Computed values

[r²SCAN] CaNiO3 [I4/mcm], (100)-oriented surface, t_film = 7.6 Å: near-Fermi-level density of states (DOS, window half-width ≈ 0.2 eV) = 0.271 states/eV per atom, spin polarisation of the electronic states near the Fermi level = 5.85 %, maximum site-projected spin moment = 0.946 μB
[HSE06] Ti4C3Bi [R-3m], (11-20)-oriented surface, t_film = 4.7 Å: near-Fermi-level density of states (DOS, window half-width ≈ 0.2 eV) = 0.304 states/eV per atom
[BLYP] Y3NiZn2Al3 [P-62m]: near-Fermi-level density of states (DOS, window half-width ≈ 0.2 eV) = 0.697 states/eV per atom
[SOGGA] TiWMoAl [F-43m], (110) surface, 4.4 Å film: near-Fermi-level density of states (DOS, window half-width ≈ 0.2 eV) = 1.067 states/eV per atom
[HSE06] ScHf3Pt2, (110) film, about 8 Å thick (on the ordered crystal's own axes), with Li for the outermost Sc: near-Fermi-level density of states (DOS, window half-width ≈ 0.2 eV) = 0.525 states/eV per atom
[HSE06] Ir2CoNi [I-4m2]: near-Fermi-level density of states (DOS, window half-width ≈ 0.2 eV) = 0.689 states/eV per atom, mean Fermi velocity ⟨vF⟩ = 4.631 10⁵ m/s
[HSE06] TiAl5 [Cmmm]: near-Fermi-level density of states (DOS, window half-width ≈ 0.2 eV) = 0.550 states/eV per atom
[PBEsol] Na3CrO4, (100)-oriented film, slab thickness of about 10 Å, indexed in the ordered cell, O atoms nearest the surface replaced with Se: near-Fermi-level density of states (DOS, window half-width ≈ 0.2 eV) = 0.546 states/eV per atom, spin polarisation of the electronic states near the Fermi level = 100 %, maximum site-projected spin moment = 0.888 μB
[HSE06] Mg4Rh2SnGe [P-6m2]: near-Fermi-level density of states (DOS, window half-width ≈ 0.2 eV) = 0.281 states/eV per atom
[PBEsol] Ru2AgCu3 [Amm2]: near-Fermi-level density of states (DOS, window half-width ≈ 0.2 eV) = 1.152 states/eV per atom, shear modulus (VRH average) = 52.11 GPa, Hill Young's modulus EH = 143.7 GPa, Poisson's ratio (Hill) = 0.379, longitudinal sound speed in the polycrystalline material = 5.043 km/s, transverse acoustic velocity vT in polycrystalline form = 2.224 km/s
[HISS] Mn3Rh [Pm-3m], (111)-oriented surface, t_film = 4.1 Å: near-Fermi-level density of states (DOS, window half-width ≈ 0.2 eV) = 0.653 states/eV per atom
[HSE06] CaMgPt2Al [I-4m2], (100)-oriented surface, t_film = 10.2 Å (remark: doubtful): near-Fermi-level density of states (DOS, window half-width ≈ 0.2 eV) = 0.346 states/eV per atom